Computed values

We ran r2SCAN on zirconium at the calcium position (site 2 of 3) in ordered Sr0.5Ca2.5Mg2 [P4/mmm] (1 of 20 replaced) and found that its D(E) averaged from about 0.4 eV below to about 0.4 eV above EF is 0.899 states/eV per atom. We ran r2SCAN on CaYO4 [Cm] and found that its D(E) averaged from about 0.4 eV below to about 0.4 eV above EF is 0.838 states/eV per atom. When Al3Cu2Rh [P-3m1] is calculated with PBEsol, the D(E) averaged from about 0.4 eV below to about 0.4 eV above EF is 0.252 states/eV per atom. When germanium at the carbon position (site 2 of 8) in WSi7C8 [Pm] (1 of 16 replaced) is calculated with OFR2, the D(E) averaged from about 0.4 eV below to about 0.4 eV above EF is 0.173 states/eV per atom. When arsenic at the selenium position (site 2 of 4) in Mo3NbSe8 [P-6m2] (1 of 24 replaced) is calculated with LDA, the D(E) averaged from about 0.4 eV below to about 0.4 eV above EF is 0.355 states/eV per atom. We ran r2SCAN on Ba8Ag2AsP [C2/m] and found that its D(E) averaged from about 0.4 eV below to about 0.4 eV above EF is 0.938 states/eV per atom and its mixing energy relative to Ba4AgP and Ba4AgAs in the P2/m structure is 0.203 meV per atom. When Rh2Cr2VTa7 [Cm] is calculated with PBEsol, the D(E) averaged from about 0.4 eV below to about 0.4 eV above EF is 0.713 states/eV per atom, the arithmetic mean of the Voigt and Reuss shear moduli is 81.50 GPa, the Hill Young's modulus EH is 219.2 GPa, the ω_max(Γ) of the simulation cell is 268.4 cm⁻¹, the mixing energy relative to V4CrRh and Ta4CrRh in the Cmmm structure is 23.47 meV per atom and the νH is 0.345. We ran optPBE-vdW on phosphorus at the sulfur position in Pd3S [Cmcm] (12.5% P doping) and found that its D(E) averaged from about 0.4 eV below to about 0.4 eV above EF is 0.575 states/eV per atom.